Calculated properties

At the r2SCAN level, Rh3Pd (space group I4/mmm) shows an E_f of 0.1 eV/atom.
According to r2SCAN+D3(BJ), a neutral Ti vacancy in Zr2Ti2VN5 (space group R-3m) (40-atom cell) has a N(E) within ~0.4 eV of E_F of 0.384 states/eV per atom.
At the DSH level, a neutral K interstitial in CsKSeF6 (space group P312) (27-atom cell) shows a computed maximum bandgap in the neighbourhood of the Fermi energy of 4.902 eV, a computed energy separation between the highest filled and lowest empty states of 0.000 eV, a M_tot per cell of 1 Bohr magnetons and a largest on-site spin moment of 0.202 Bohr magnetons.
According to r2SCAN, a neutral Ne interstitial in CsKNa2Te2 (space group P4mm) (24-atom cell) has a greatest distance moved by any host atom of 0.087 Å.
According to PBEsol, BaSr2Ca4 (space group P3m1) has a N(E) within ~0.4 eV of E_F of 1.423 states/eV per atom.
According to HISS, MnFeSn4 (space group I422) has a net spin moment of 0.9 μB/atom.
According to r2SCAN, a neutral tin antisite on the scandium site in Sc3Cu4Sn2 (space group P31m) (calculated in a cell of 27 atoms) has a greatest distance moved by any host atom of 0.137 Å.
According to HSE06, Y3PbC (space group Pm-3m) has a N(E) within ~0.4 eV of E_F of 0.388 states/eV per atom.
According to LDA, a palladium-on-titanium substitution in beta-Al2TiO5 (space group Cmcm) (site fraction 1/6) (remark: doubtful: it includes the strain energy of another functional's geometry) has an energy of substitution of 9.1 eV.
According to HSE06, a vanadium-on-titanium substitution (next to 4 Pt, 4 Ti and 4 Zn) in Ti3Pt2Zn (space group Pmma) (site fraction 1/12) has a N(E) within ~0.4 eV of E_F of 0.361 states/eV per atom, a spin polarization around the Fermi energy of 9.69 % and a largest on-site spin moment of 2.244 Bohr magnetons.
According to BEEF-vdW, a slab model of the (110) surface of ScHfZn2 (~9 Å thick, outermost Hf replaced by Ag) has a N(E) within ~0.2 eV of E_F of 0.756 states/eV per atom.
According to r2SCAN, a slab model of the (110) surface of Pt3Cu (thickness ≈ 10 Å, indexed as {100} in the underlying cubic cell, Ti substituted for the outermost Pt) has a net spin moment of 0.4 μB/atom.
According to optB88-vdW, CaCu4Zn2 (space group I4/mmm) has a N(E) within ~0.4 eV of E_F of 0.357 states/eV per atom.
At the PBEsol level, TlFeSe2(100) (space group C2/m) (d_slab = 10.3 Å) (remark: not the ground state; doubtful) shows a computed E_gap of 0.0 eV. When bulk TlFeSe2 (C2/m) is measured, the band gap is 0.68 eV (electrical conductivity vs temperature).
According to r2SCAN, an atomically thin sheet of Hf2V2S4Te3Se has a mean nearest-neighbor separation of 2.529 Å, a thickness between the outermost atoms of 3.843 Å, a lattice constant a of 7.165 Å, a cell parameter along the b axis of 12.52 Å, an average distance d_avg from Te to the 3 nearest atoms of 2.841 Å and an average distance d_avg from Se to the 3 nearest atoms of 2.593 Å.
At the SevenNet-0 (machine-learned potential) level, Ca2Pd3Pt3Al4 (space group Cmmm) shows a compression modulus of 122 GPa.
At the PBEsol level, Co3NiB4 (space group Cm) shows an E_f of -0.4 eV/atom.
At the HSE06 level, Ir substituting for Y in rock-salt YN (space group Fm-3m) (1 in 16) (remark: doubtful: it includes the strain energy of another functional's geometry) shows an energy of substitution of 5.5 eV.
At the r2SCAN level, Ni12In2AlGa (space group I4/mmm) (remark: doubtful: it includes the strain energy of another functional's geometry) shows an E_f of -0.2 eV/atom.
At the Stillinger-Weber (force field) level, Zn3SeTe2 (space group Cc) shows a lowest zone-center optical phonon frequency (negative if imaginary) of 69.74 cm^-1.
According to SG4, the (0001) surface of Pd3Te2 (space group R32) (5.3 Å film) has a N(E) within ~0.2 eV of E_F of 0.802 states/eV per atom.
According to r2SCAN, a neutral missing niobium atom (next to 1 Al and 13 Nb) in Nb8Al (space group Fmmm) (calculated in a cell of 36 atoms) has a mean outward displacement of first-shell atoms from the defect site of -0.034 Å and a greatest distance moved by any host atom of 0.325 Å.
According to r2SCAN, Fe5Co6Ge (space group Immm) has an E_f of -0.2 eV/atom.
According to PBEsol, Ge substituting for Si in Ba3SiI2 (space group Fddd) (1 in 4) has a computed energy separation between the highest filled and lowest empty states of 0.057 eV.
At the LDA level, a gallium-on-sulfur substitution (site 3 of 8) in AsS2 (space group P2_1) (site fraction 1/16) (remark: doubtful: it includes the strain energy of another functional's geometry) shows an energy of substitution of 0.7 eV.
At the PBEsol level, Mg2Ga2Al3(100) (space group C2/m) (d_slab = 9.5 Å) shows a N(E) within ~0.2 eV of E_F of 0.298 states/eV per atom.
At the HSE06 level, CaIrO3-type MgGeO3 shows an E_f of -2.1 eV/atom. In the lab, MgGeO3 (phase not stated) shows a formation enthalpy of -1208.3 kJ/mol (298 K).
At the r2SCAN+rVV10 level, FeNiZn2 (space group P4/mmm) shows a net spin moment of 0.6 μB/atom.
At the r2SCAN level, a neutral missing aluminum atom (next to 8 Al and 4 Ti) in TiAgAl2 (space group P4mm) (calculated in a cell of 32 atoms) shows a mean outward displacement of first-shell atoms from the defect site of -0.049 Å and a greatest distance moved by any host atom of 0.218 Å.
At the r2SCAN+SOC level, Cd4SnS5(110) (space group I4/mmm) (d_slab = 10.9 Å) shows an electron affinity χ of 4.3 eV.
According to HSE06+D3(BJ), a chlorine-on-selenium substitution (site 1 of 2) in TiPt2S2Se4 (space group P-3m1) (site fraction 1/16) has a N(E) within ~0.4 eV of E_F of 0.278 states/eV per atom.
At the HSE06 level, a neutral missing fluorine atom (4-fold site) in CaF2 (space group Pnma) (Ca-rich limit, 24-atom supercell) shows a defect formation energy of 0.9 eV.